HfO2 (space group Pca21), Y on Hf's site next to a vacancy of O, charge 0, spin 1/2, on the O site with 3 Hf at a mean 2.10 Å, about C1 symmetry, nucleus: O with 4 Hf at 2.09 to 2.33 Å, 2.2 Å from the atom with the most spin | PBEsol on HSE06 geometries (remark: the electron may be partly the host's own; the sign means little, as η is near 1) | quadrupole coupling eQVzz/h of ¹⁷O: 0.93 MHz